We ran r²SCAN on Hg3CdMgTe5 [#44] and found that its computed Eg^dir is 0.381 eV.

When a (110) slab of PtSrO3 [#63] (9.2-Å-thick slab) is calculated with r²SCAN, the computed Eg^dir is 0.441 eV.